compound & symmetry & method & result \\
\hline
ScGaN2 & Pmmn & PET-OMat-S (machine-learned potential) & volume 10.7 Å³ per atom \\
zinc-blende SnGe & - & PET-MAD-S 1.6 (machine-learned potential) & shear modulus (Hill average) 19.70 GPa; Young's modulus (Hill average) 52.17 GPa; elastic constant C11 66.90 GPa; elastic constant C12 40.63 GPa; elastic constant C44 25.86 GPa \\